According to rev-vdW-DF2, L10 AuCu (remark: doubtful) has an average vF of 9.210 10⁵ m/s.

According to r2SCAN meta-GGA, Sc2ZrPd [P4/mmm, tetragonal] (-1% (001) biaxial strain) has an average vF of 3.050 10⁵ m/s, an energy difference ΔE with respect to the unstrained lattice of 1.632 meV/atom and an average in-plane stress (tensile positive) of -1.327 GPa.